1. dissociative electron attachment to gas-phase MoFCl5 yielding MoCl5⁻ + F: PBE0-D3(BJ)//ωB97X-D3(BJ) (remark: not checked against measurements) thermochemical threshold at 0 K -1.39 eV
2. gas-phase dissociative ionization e⁻ + TiCl3(OSiMe3) → TiCl2(OSiMe3)⁺ (rearranged) + Cl + 2 e⁻: B2GP-PLYP-D3(BJ)//ωB97X-D3(BJ) (remark: not checked against measurements) thermochemical threshold at 0 K 11.53 eV
3. dissociative electron attachment to gas-phase SnH2 yielding H⁻ and SnH: PBE0-D3(BJ)//ωB97X-D3(BJ) (remark: not checked against measurements) thermochemical threshold at 0 K 1.91 eV
4. gas-phase ion-pair formation e⁻ + InMe2(NEt2) → InMe2⁻ + NEt2⁺ (rearranged) + e⁻: PBE0-D3(BJ)//ωB97X-D3(BJ) (remark: not checked against measurements) thermochemical threshold at 0 K 6.51 eV
5. the gas-phase dissociative ionization e⁻ + VI4 → VI3⁺ + I + 2 e⁻: B2GP-PLYP-D3(BJ)//ωB97X-D3(BJ) (remark: not checked against measurements; includes a large, rough spin-orbit shift; spin-contaminated) thermochemical threshold at 0 K 10.36 eV
6. gas-phase dissociative electron attachment e⁻ + Mo(EtCp)(CO)2(NO) → Mo(EtCp)(CO)(NO)⁻ + CO: PBE0-D3(BJ)//ωB97X-D3(BJ) (remark: not checked against measurements) thermochemical threshold at 0 K 0.84 eV
7. the gas-phase ion-pair formation e⁻ + Ti(OiPr)3 → Ti(OiPr)2⁺ + OiPr⁻ + e⁻: PBE0-D3(BJ)//ωB97X-D3(BJ) (remark: not checked against measurements) thermochemical threshold at 0 K 9.07 eV
8. gas-phase dissociative ionization e⁻ + YCl2(NHMe) → YCl(NHMe) + Cl⁺ + 2 e⁻: CCSD(T)//ωB97X-D3(BJ) (remark: not checked against measurements) thermochemical threshold at 0 K 18.28 eV
9. the gas-phase dissociative ionization e⁻ + TiF2Cl2 → TiFCl2 + F⁺ + 2 e⁻: ωB97M-V//ωB97X-D3(BJ) (remark: not checked against measurements) thermochemical threshold at 0 K 22.76 eV
10. dissociative electron attachment to gas-phase TiOCl yielding O⁻ and TiCl: r2SCAN-D4//ωB97X-D3(BJ) (remark: not checked against measurements) thermochemical threshold at 0 K 5.57 eV
11. reaction Co(NH2)2(g) + e⁻ → Co(NH2)⁻(g) + NH2(g): ωB97M-V//ωB97X-D3(BJ) (remark: not checked against measurements) thermochemical threshold at 0 K 2.61 eV
12. the gas-phase dissociative ionization e⁻ + MoO2Br → MoOBr + O⁺ + 2 e⁻: B2GP-PLYP-D3(BJ)//ωB97X-D3(BJ) (remark: not checked against measurements) thermochemical threshold at 0 K 20.15 eV
13. ionizing electron–GeF(OH)3 collision producing GeF(OH)2 + OH⁺ + 2e in the gas phase: r2SCAN-D4//ωB97X-D3(BJ) (remark: not checked against measurements) thermochemical threshold at 0 K 17.21 eV
14. the gas-phase ion-pair formation e⁻ + RuO2F2 → RuO2F⁺ + F⁻ + e⁻: CCSD(T)//ωB97X-D3(BJ) (remark: not checked against measurements; some of this molecule's thresholds have a large triples correction; a ground state's spin is unsure; spin-contaminated) thermochemical threshold at 0 K 10.75 eV
15. the gas-phase ion-pair formation e⁻ + AuCl(CO) → AuCl⁻ + CO⁺ + e⁻: B2GP-PLYP-D3(BJ)//ωB97X-D3(BJ) (remark: not checked against measurements) thermochemical threshold at 0 K 14.32 eV
16. dissociative electron attachment to gas-phase MgF(OH) yielding F⁻ and Mg(OH): ωB97M-V//ωB97X-D3(BJ) (remark: not checked against measurements) thermochemical threshold at 0 K 2.73 eV
17. gas-phase dissociative ionization e⁻ + YCl2(OMe) → YCl(OMe)⁺ + Cl + 2 e⁻: r2SCAN-D4//ωB97X-D3(BJ) (remark: not checked against measurements) thermochemical threshold at 0 K 11.22 eV
18. ion-pair production in the gas phase (e + SiH2(PH3) → SiH(PH3)⁺ + H⁻ + e): B2GP-PLYP-D3(BJ)//ωB97X-D3(BJ) (remark: not checked against measurements) thermochemical threshold at 0 K 9.44 eV
19. neutral loss of NH2 on electron ionization of gaseous MoO2Cl(NH2) (products: MoO2Cl⁺ + NH2 + 2 e⁻): r2SCAN-D4//ωB97X-D3(BJ) (remark: not checked against measurements) thermochemical threshold at 0 K 13.15 eV
20. gas-phase ion-pair formation e⁻ + Mo(iPrCp)H → MoH⁺ + iPrCp⁻ + e⁻: B2GP-PLYP-D3(BJ)//ωB97X-D3(BJ) (remark: not checked against measurements; a ground state's spin is unsure) thermochemical threshold at 0 K 9.16 eV
21. the gas-phase dissociative electron attachment e⁻ + Ti(NH2)2(NMe2) → Ti(NH2)(NMe2) + NH2⁻: CCSD(T)//ωB97X-D3(BJ) (remark: not checked against measurements; a structure keeps a stray imaginary mode) thermochemical threshold at 0 K 3.54 eV
22. gas-phase dissociative electron attachment e⁻ + GaMe2I → GaMeI⁻ + CH3: CCSD(T)//ωB97X-D3(BJ) (remark: not checked against measurements) thermochemical threshold at 0 K 1.02 eV
23. electron-impact cracking of AsH2Cl gas to AsH2⁺ + Cl + 2e⁻: PBE0-D3(BJ)//ωB97X-D3(BJ) (remark: not checked against measurements) thermochemical threshold at 0 K 12.63 eV
24. the gas-phase dissociative electron attachment e⁻ + ReO3F → ReO3⁻ + F: B2GP-PLYP-D3(BJ)//ωB97X-D3(BJ) (remark: not checked against measurements) thermochemical threshold at 0 K 2.15 eV
25. the gas-phase ion-pair formation e⁻ + MgEtCl → MgCl⁻ + C2H5⁺ + e⁻: r2SCAN-D4//ωB97X-D3(BJ) (remark: not checked against measurements) thermochemical threshold at 0 K 9.00 eV
26. gas-phase dissociative electron attachment e⁻ + SnMe2Br → SnMe2⁻ + Br: PBE0-D3(BJ)//ωB97X-D3(BJ) (remark: not checked against measurements) thermochemical threshold at 0 K 1.78 eV
27. the gas-phase dissociative electron attachment e⁻ + GaHCl → GaH + Cl⁻: PBE0-D3(BJ)//ωB97X-D3(BJ) (remark: not checked against measurements) thermochemical threshold at 0 K -0.51 eV
28. the gas-phase dissociative ionization e⁻ + Si(SiH3)Cl3 → Si(SiH3)Cl2⁺ + Cl + 2 e⁻: ωB97M-V//ωB97X-D3(BJ) (remark: not checked against measurements) thermochemical threshold at 0 K 11.80 eV
29. the gas-phase dissociative ionization e⁻ + HtBu-amd → (CH3)3CNHC(CH2)NC(CH3)3 + H⁺ + 2 e⁻, parent molecule: N,N'-di-tert-butylacetamidine: B2GP-PLYP-D3(BJ)//ωB97X-D3(BJ) (remark: this method's mean absolute error is over its lab check's limit) thermochemical threshold at 0 K 17.62 eV
30. the gas-phase dissociative ionization e⁻ + ZnMe(nPr) → ZnMe⁺ + nPr + 2 e⁻: PBE0-D3(BJ)//ωB97X-D3(BJ) (remark: not checked against measurements) thermochemical threshold at 0 K 10.08 eV
31. gas-phase ion-pair formation e⁻ + ZrEtCl2 → ZrEtCl⁺ + Cl⁻ + e⁻: r2SCAN-D4//ωB97X-D3(BJ) (remark: not checked against measurements) thermochemical threshold at 0 K 8.16 eV
32. gas-phase dissociative ionization e⁻ + tBuCHO → (CH3)3CCO + H⁺ + 2 e⁻, parent molecule: 2,2-dimethylpropanal: ωB97M-V//ωB97X-D3(BJ) thermochemical threshold at 0 K 17.21 eV